Computed values

formula & space group & theory & remark & average electron effective mass [m₀] \\
\hline
CsK4CuO2S & P4/mmm & DFT (r2SCAN) & doubtful & 0.82 \\
Ca4NBiTe & Cmcm, orthorhombic & DFT-PBEsol & - & 0.27 \\
TaLaBa2S6 & R-3, rhombohedral & hybrid DFT (HSE06) & - & 0.45 \\
Na4K3RbS4 & I4mm, tetragonal & DFT-PBEsol & - & 0.29 \\
CdAsP & C2 & hybrid DFT (HSE06) & - & 0.27 \\
Y2InCu3O6 & C2/m & DFT (r2SCAN) & - & 0.75 \\
SnGe2SiO8 & Cmmm & DFT-PBEsol & - & 0.25 \\
Bi3SbS4Te2 & Cm, monoclinic & HSE06+D3(BJ) & - & 0.37 \\